tetragonal ordered W₀.₅Mo₀.₅Pt₂ in P4/mmm, no. 123 (+1.6% axial strain in the [001] direction) was studied in r2SCAN, where its lattice constant a equals 2.746 Å, its lattice constant c equals 12.22 Å, its density equals 19.10 g/cm³, its mean distance to the nearest neighbour equals 2.746 Å, its shortest distance from W to its first shell of neighbours equals 2.746 Å and its longest distance from W to its first shell of neighbours equals 2.749 Å.

Within LDA, cubic BaMgIn₂ in Fm3̄m, no. 225 is found to have a lowest optical phonon at the zone centre (negative if imaginary) of 71.42 cm⁻¹.

Within HSE06, orthorhombic BaYCuSe₃ in Cmcm, no. 63 is found to have a lowest optical phonon at the zone centre (negative if imaginary) of 48.41 cm⁻¹.

triclinic CsVOBrCl₃ in P1, no. 1 (ε_biax = +2% in the (100) plane) was studied in OFR2, where its energy relative to the unstrained cell equals 0.882 meV/atom and its mean in-plane stress, positive in tension equals 0.295 GPa.

orthorhombic Na₂CdHfSe₂Te₂ in Fmm2, no. 42 was studied in AM05 (remark: doubtful), where its hole mass (harmonic mean over directions) equals 0.938 m_e.

tetragonal Cs₂ZnCl₂Br₂ in I4/mmm, no. 139 was studied in HSE06 (remark: doubtful), where its hole mass (harmonic mean over directions) equals 2.774 m_e.

orthorhombic Tb₂Mn₃CoSi₄ in C222, no. 21 was studied in PET-OMat-S (machine-learned potential), where its shear modulus (Hill average) equals 71.29 GPa, its Young's modulus (Hill average) equals 180.2 GPa, its highest zone-centre vibration of the computed cell equals 396.2 cm⁻¹, its energy of mixing from TbMn2Si2 and TbCo2Si2 in the I4/mmm structure equals 19.32 meV/atom, its Poisson's ratio (Hill average) equals 0.264 and its longitudinal speed of sound in a polycrystal equals 5.635 km/s.

trigonal VPt₂S₅Se in P3m1, no. 156 was studied in HSE06+D3(BJ), where its density of states within about 0.2 eV of the Fermi level equals 0.049 states/eV per atom, its spin polarisation near the Fermi level equals 76.84 % and its largest spin moment on one atom equals 1.241 μB.

Within mBEEF, SnPtS2Te2 in P3m1 (-1% biaxial strain in the (0001) plane) is found to have a density of states within about 0.2 eV of the Fermi level of 0.238 states/eV per atom.

Within PET-OMat-S (machine-learned potential), hexagonal V₂GeN in P6₃/mmc, no. 194 is found to have a lowest optical phonon at the zone centre (negative if imaginary) of 99.51 cm⁻¹.

Sr2Mn2OTe2F2 in I4/mmm (-0.5% uniaxial strain along [110]) was studied in PBEsol (remark: without LO-TO splitting), where its top optical phonon equals 339 cm⁻¹.

Within r2SCAN, MgZr3Au2NiAl2 in Amm2 is found to have a volume of 18.1 Å³ per atom.

Within r2SCAN, ScRhZn4 in F-43m (+2.4% uniaxial strain along [001], other dimensions held) (remark: doubtful) is found to have a static permittivity of 62.0.

orthorhombic ordered In₀.₂₅Al₀.₇₅P₀.₇₅Sb₀.₂₅ in Pmm2, no. 25 was studied in HSE06, where its lowest optical phonon at the zone centre (negative if imaginary) equals 67.16 cm⁻¹.

tetragonal Al₃PSb₂ in I4̄m2, no. 119 (at 3 GPa) was studied in r2SCAN, where its volume equals 25.1 Å³ per atom.

Within SevenNet-0 (machine-learned potential), orthorhombic Ti₂FeSn₃ in Cmmm, no. 65 (remark: not the ground state) is found to have a volume of 20.9 Å³ per atom.

Within HSE06, CaAuZn2Si in I4mm is found to have a lowest optical phonon at the zone centre (negative if imaginary) of 89.16 cm⁻¹.

Within HSE06, CaSe3 in Pc (on the lattice of BaSe3) (remark: doubtful: it relaxed to a cell whose proportions differ from the given one's by over 8%) is found to have a calculated band gap of 1.64 eV.

Within AM05, hexagonal Cu₂Si in P6̄2m, no. 189 is found to have a density of states within about 0.2 eV of the Fermi level of 0.211 states/eV per atom.

Within vdW-DF-cx, Cu2GaAlSe4 in I-42m is found to have a volume of 22.1 Å³ per atom.

Within RPA@r2SCAN, tetragonal TiCoAl₂ in P4/mmm, no. 123 is found to have an energy of formation of -0.44 eV per atom.

In experiments on unstrained Sr2Ta2O7 (Cmcm), the band gap is 4.5 eV. Within GW (G₀W₀@PBEsol), orthorhombic strontium pyrotantalate (Sr₂Ta₂O₇) in Cmcm, no. 63 (+2.25% shear deformation between [100] and [001]) is found to have a calculated smallest direct gap of 4.658 eV.

stannite copper cadmium tin selenide in I4̄2m, no. 121 (+4.5% axial strain in the [001] direction) was studied in r2SCAN (remark: without LO-TO splitting), where its top optical phonon equals 225 cm⁻¹.

Within LDA, fergusonite LaNbO4 in C2/c (remark: doubtful: it includes the strain energy of another functional's geometry) is found to have an energy of formation of -3.52 eV per atom.

Within PBEsol, orthorhombic Ni₅AuAg₂ in Fmm2, no. 42 is found to have a density of 11.45 g/cm³, a mean distance to the nearest neighbour of 2.521 Å, a lattice constant a of 5.248 Å, a lattice constant b of 8.566 Å, a lattice constant c of 9.111 Å and a mean distance from Au to its 12 nearest neighbours of 2.645 Å.

Within HSE06, orthorhombic MoCoRh₅Ga in Pmmm, no. 47 is found to have an energy of formation of -0.28 eV per atom.

Within MACE-MPA-0 (machine-learned potential), rhombohedral GaAlNP in R3m, no. 160 is found to have a shear modulus (Hill average) of 42.84 GPa, a Young's modulus (Hill average) of 110.7 GPa, an elastic constant C11 of 144.6 GPa, an elastic constant C12 of 58.53 GPa, an elastic constant C13 of 49.76 GPa and an elastic constant C33 of 195.0 GPa.

Within MACE-MPA-0 (machine-learned potential), rhombohedral SrScInSnO₆ in R3, no. 146 is found to have a bulk modulus of 131 GPa.

Mn2FeOsSi8 in I4/mmm was studied in AM05, where its density of states within about 0.4 eV of the Fermi level equals 0.451 states/eV per atom.

cubic MgCu₂In in Fm3̄m, no. 225 was studied in PBEsol, where its elastic constant C44 equals 74.37 GPa and its Poisson's ratio (Hill average) equals 0.319.

Within HISS, cubic Ta₆GaSi in Pm3̄, no. 200 is found to have a volume of 16.9 Å³ per atom.

tetragonal Li₂RaGeSe₄ in I4̄2m, no. 121 was studied in HISS, where its volume equals 26.6 Å³ per atom.